Simulation summary

1. gaseous [(LiBr)2]⁻, doublet, rearranged, anion of: lithium bromide dimer: ωB97X-D3(BJ) Li–Li distance 3.897 Å, distance between the closest pair of lithium and bromine atoms 2.266 Å